Relaxed structures from a DFT study of these cases:
- bulk wurtzite Al0.86B0.14N; ordered alloy with zigzag chains of the rarer cation, stress-free
- bulk hcp Ru; stress-free
- a shorted capacitor of wurtzite Al0.86B0.14N (0001) between Ru(0001) electrodes; 8 cation planes thick, ordered alloy with zigzag chains of the rarer cation, hcp Ru strained to fit the film, single domain

They can include metastable forms, forms that only their symmetry keeps from distorting, and reference structures, such as a clean host or a free molecule. Many lattices were held, and may come from another functional. Learned potentials proposed many of the starting structures, and made any amorphous part.

A periodic stack of film and electrode (48 Al, 8 B, 56 N and 54 Ru atoms), relaxed in r2SCAN+rVV10 with its third lattice vector free:
166
Lattice="8.0151 0 0 -4.021 6.9563 0 -0.3655 -2.5776 32.6816" pbc="T T T"
Al -0.573 2.891 0.004
Al -1.292 5.893 0.011
B 0.202 0.346 0.215
N 0.209 0.043 1.711
N 4.473 3.921 1.805
N 1.731 4.969 1.802
N 5.212 0.933 1.869
N 2.227 1.735 1.907
N -0.583 2.982 1.897
N -1.328 6.061 1.918
B 1.685 0.28 2.42
Al 6.952 1.277 2.437
Al 3.982 2.216 2.412
Al 1.179 3.256 2.397
Al -1.795 4.29 2.406
Al 3.463 5.359 2.386
Al 0.496 6.262 2.411
N 1.525 0.259 4.077
N 7.038 1.146 4.321
N 4.006 2.266 4.285
N 1.212 3.311 4.273
N -1.743 4.237 4.279
N 3.499 5.488 4.287
N 0.501 6.266 4.282
B 0.073 -0.012 4.789
Al 5.218 0.94 4.843
Al 2.243 1.862 4.814
Al -0.53 2.928 4.828
Al 4.533 3.976 4.843
Al 1.742 5.004 4.84
Al -1.268 5.959 4.813
N 0.211 0.011 6.48
N 5.222 0.95 6.707
N 2.222 1.737 6.716
N -0.566 2.989 6.696
N 4.508 3.924 6.706
N 1.723 4.962 6.708
N -1.319 6.077 6.716
B 1.657 0.279 7.198
Al -1.022 1.259 7.228
Al 3.481 5.374 7.24
Al 3.979 2.22 7.258
Al 1.184 3.248 7.254
Al -1.765 4.305 7.254
Al 0.497 6.279 7.257
N 1.517 0.251 8.902
N 4.515 -0.686 9.121
N -0.975 1.143 9.131
N 3.998 2.26 9.126
N 1.208 3.298 9.118
N -1.729 4.237 9.118
N 3.497 5.487 9.137
B 0.069 -0.016 9.619
Al 5.223 0.94 9.67
Al 2.238 1.851 9.657
Al -0.53 2.916 9.669
Al 4.535 3.975 9.671
Al 1.737 5 9.671
Al -1.272 5.962 9.656
N 0.205 0.008 11.318
N 5.223 0.946 11.534
N -0.569 2.98 11.531
N 4.508 3.922 11.533
N 1.718 4.957 11.536
N 2.702 -0.885 11.56
N 2.219 1.738 11.561
B 1.648 0.276 12.032
Al 4.526 -0.681 12.095
Al -1.029 1.257 12.07
Al 3.987 2.22 12.086
Al 1.173 3.255 12.095
Al -1.771 4.29 12.088
Al 3.472 5.362 12.077
N 1.507 0.247 13.712
N 4.522 -0.692 13.962
N -0.99 1.141 13.969
N 4.004 2.264 13.955
N 1.193 3.312 13.964
N -1.737 4.215 13.951
N 3.48 5.477 13.983
Al 2.757 -1.023 14.431
B 0.032 -0.02 14.415
Al 2.245 1.873 14.429
Al 5.207 0.939 14.541
Al -0.537 2.91 14.55
Al 4.535 3.97 14.547
Al 1.725 4.998 14.572
N 0.21 0.023 16.103
N 2.659 -0.86 16.344
N 2.204 1.695 16.343
B 1.685 0.285 16.396
N 5.207 0.934 16.405
N -0.583 3.002 16.415
N 4.49 3.909 16.414
N 1.696 4.95 16.469
Al -1.044 1.277 17.017
Al 3.474 5.386 17.012
Al 4.476 -0.677 17.073
Al 3.974 2.195 17.075
Al 1.176 3.208 17.074
Al -1.805 4.311 17.077
Ru 1.673 4.945 19.449
Ru -0.98 0.303 19.457
Ru 1.687 0.308 19.506
Ru 4.349 0.315 19.502
Ru -2.322 2.626 19.497
Ru 0.34 2.614 19.501
Ru 3.014 2.625 19.48
Ru -3.65 4.947 19.485
Ru -0.999 4.942 19.489
Ru 7.033 -1.255 21.573
Ru 1.688 -1.235 21.574
Ru 4.369 -1.224 21.579
Ru 0.342 1.07 21.577
Ru 3.014 1.087 21.582
Ru 5.697 1.078 21.582
Ru -1 3.409 21.582
Ru 1.659 3.399 21.575
Ru 4.341 3.392 21.577
Ru -0.989 0.302 23.692
Ru 1.681 0.309 23.699
Ru 4.35 0.313 23.702
Ru -2.334 2.631 23.695
Ru 0.334 2.629 23.695
Ru 3.005 2.63 23.691
Ru -3.667 4.943 23.693
Ru 1.671 4.947 23.699
Ru -1 4.954 23.7
Ru 1.673 -1.239 25.875
Ru 4.359 -1.221 25.872
Ru 7.022 -1.224 25.869
Ru 0.336 1.085 25.869
Ru 3.018 1.091 25.864
Ru 5.697 1.096 25.865
Ru -0.997 3.403 25.873
Ru 1.671 3.41 25.862
Ru 4.351 3.41 25.875
Ru 0.324 -2.005 28.025
Ru 3.029 -2.006 27.983
Ru 5.685 -1.999 28.015
Ru -0.988 0.313 28.016
Ru 1.699 0.302 27.999
Ru 4.381 0.334 27.998
Ru 0.353 2.611 28
Ru 3.029 2.639 28.011
Ru -2.328 2.661 28.042
Ru 1.66 -1.295 29.993
Ru 4.289 -1.141 30.026
Ru 3.059 1.105 30.03
Ru -0.871 3.437 30.025
Ru 1.685 3.363 30.037
Ru 6.947 -1.242 30.11
Ru 0.414 1.004 30.071
Ru -2.262 1.168 30.091
Ru -3.664 3.472 30.223
N 2.99 2.488 31.66
N 1.109 -2.356 32.137
N 3.656 -0.451 32.092
N 0.081 3.634 32.098
N 0.776 0.646 32.184
N -2.136 1.591 32.191
N 6.727 -1.499 32.302
Al 4.138 1.279 32.585
Al 1.315 2.335 32.581
Al 4.878 -1.728 32.664
Al 1.914 -0.721 32.677
